Simulation summary

K3Ag2Zr4F23 in P21/c; r²SCAN; μ_0M: 0.052 T
monoclinic Ce2SiS5 in P2_1/c; r²SCAN; μ_0M: 0.032 T
Ag2InF6 in P21/c; r²SCAN; μ_0M: 0.081 T; degree of spin polarisation at the Fermi energy: -100 %
monoclinic Cs2NiCo3F12 in C2/m; r²SCAN+U; μ_0M: 0.13 T
tetragonal Ce4US10 in I4/m; r²SCAN; μ_0M: 0.066 T
cubic Ba2FeSnO6 in Fm-3m; r²SCAN+U; μ_0M: 0.35 T; degree of spin polarisation at the Fermi energy: 99 %
L21 Pd2MnAl; r²SCAN; μ_0M: 0.88 T; degree of spin polarisation at the Fermi energy: -19 %
monoclinic K2AmF7 in C2/c; r²SCAN; μ_0M: 0.31 T
Ca2CoNb2O8 in C2/c; r²SCAN+U; μ_0M: 0.22 T
monoclinic Cu3GeO4 in Cm; r²SCAN; μ_0M: 0.13 T; degree of spin polarisation at the Fermi energy: -100 %
cubic Ti2MoCo in Fm-3m; r²SCAN; μ_0M: 0.035 T; degree of spin polarisation at the Fermi energy: -38 %
orthorhombic CaCe2PuN4 in Imma; r²SCAN; μ_0M: 0.54 T; degree of spin polarisation at the Fermi energy: 80 %
monoclinic NaCaF4 in C2/m; r²SCAN; μ_0M: 0.15 T
rhombohedral ScHf2Ni9 in R-3m; r²SCAN; μ_0M: 0.053 T; degree of spin polarisation at the Fermi energy: -45 %
FeF3·9H2O in R3; r²SCAN+U+rVV10; μ_0M: 0.21 T
tetragonal Ba2US6 in P4_2/nmc; r²SCAN+rVV10; μ_0M: 0.10 T